Calculated properties

## tetragonal NiRh$_4$IrGa$_2$ [P4/mmm]
r2SCAN + spin-orbit coupling results
Rh orbital moment for magnetization along the c axis: 0.000 μ_B
local orbital moment on Rh for spin quantisation along the a axis: 0.010 μ_B

## AlN/In$_{0.25}$Al$_{0.625}$Ga$_{0.125}$N heterostructure, coherently strained to (0001)-oriented GaN
HSE06 + spin-orbit coupling results
remark: this method failed a lab check: barrier for holes
VBM of AlN relative to In$_{0.25}$Al$_{0.625}$Ga$_{0.125}$N: -0.239 eV

## tetragonal Ce$_2$RuRh$_3$P$_4$ [P$\bar{4}$m2]
r²SCAN results
Ce 5d PDOS at E$_F$ (states/eV/Ce atom): 0.31
Ce 4f PDOS at E$_F$ (states/eV/Ce atom): 1.66
Ru 4d PDOS at E$_F$ (states/eV/Ru atom): 0.46
Rh 4d PDOS at E$_F$ (states/eV/Rh atom): 0.23
P 3p PDOS at E$_F$ (states/eV/P atom): 0.20

## tetragonal Zr$_2$TiAuN [P4/mmm], 197Au Mössbauer spectrum
r²SCAN results
quadrupolar splitting for Au: -0.94 mm/s
EFG tensor eigenvalue V$_{zz}$ for Au: -8.86 ×10²¹ V/m²
asymmetry parameter of the electric field gradient at Au: 0.13

## Ni12Ga3Ge [P4/mmm]
r2SCAN + spin-orbit coupling results
magnetic anisotropy energy density: 0.019 MJ/m³
magnetocrystalline anisotropy (MCA): 0.0018 meV per magnetic atom

## tetragonal FePdPtAg [P4mm]
r2SCAN + spin-orbit coupling results
Fe orbital moment for magnetization along the c axis: 0.066 μ_B
Pt orbital moment for magnetization along the c axis: 0.096 μ_B
local orbital moment on Fe for spin quantisation along the a axis: 0.038 μ_B
local orbital moment on Pd for spin quantisation along the a axis: 0.034 μ_B

## P-4m2 InGaSb2(001) [zincblende (100)] on I-42d CuInTe2(001), fit 3
r2SCAN+rVV10 results
W$_{sep}$: 1.37 J m⁻²
interface dipole: 0.13 eV

## triclinic Sr$_3$P$_4$O$_{13}$ [P$\bar{1}$], positive charge carriers (holes)
r2SCAN + spin-orbit coupling results
remark: The holes are so heavy that they may hop rather than move in bands, which the calculation assumes
maximum power factor divided by relaxation time at room temperature: 5.7 ×10¹⁰ W/(m K² s)
maximum power factor divided by relaxation time at 600 K: 5.0 ×10¹⁰ W/(m K² s)
maximum power factor divided by relaxation time at 900 K: 4.5 ×10¹⁰ W/(m K² s)

## orthorhombic Mg(OH)F [Pnma], at 300 kelvin
r²SCAN results
lattice thermal conductivity (k$_L$): 12 W m-1 K-1
isotopically pure κ$_{ph}$: 12 W m-1 K-1
lattice thermal conductivity κ$_L$ for 100 nm grains: 9.5 W m-1 K-1
thermal diffusivity of the lattice: 4.0 mm²/s
C$_v$-weighted anharmonic phonon linewidth as % of frequency: 1.5

## orthorhombic CaCe$_2$RhPt$_2$Pb$_3$ [Amm2]
r²SCAN results
EFG tensor eigenvalue V$_{zz}$ for Ca: -0.47 ×10²¹ V/m²
asymmetry parameter of the electric field gradient at Ca: 0.71
absolute value of eQV_zz/h at the calcium nucleus: 0.467 MHz
maximum calcium nuclear quadrupole resonance (NQR) frequency: 0.095 MHz
asymmetry parameter of the electric field gradient at Rh: 0.21

## trigonal BiNiTeO$_6$ [P$\bar{3}$1c]
r²SCAN results
spin stiffness D: 956 meV Å²
A$_{exch}$: 3.4 pJ/m

## trigonal La$_2$O$_3$(0001)/PbSe(111)
r2SCAN+rVV10 with HSE06 band edges results
remark: this method missed its lab check
CBM of La$_2$O$_3$ relative to PbSe: 2.09 eV

## tsumoite (BiTe), negative charge carriers (e⁻)
HSE06 + spin-orbit coupling results
thermopower at 600 K for a doping level of 1e+18 cm⁻³: 5 μV/K
thermopower at 600 K for a doping level of 1e+19 cm⁻³: -1 μV/K

## Zr2At3Cl3 [Amm2]
r2SCAN shifted to the HSE06 gap + spin-orbit coupling results
α at 589 nm (direct transitions only): 15 per μm

## TiAuGa2 [Cmcm]
r²SCAN results
absolute value of eQV_zz/h at the gold nucleus: 166 MHz
maximum gold nuclear quadrupole resonance (NQR) frequency: 83.9 MHz

## hexagonal Zr$_5$Al$_4$ [P6$_3$/mcm], neutral Zr vacancy (V$_{Zr}$), Wyckoff position 4d (1/3, 2/3, 0), Zr-rich conditions
r²SCAN results
defect formation energy without geometry optimisation: 3.08 eV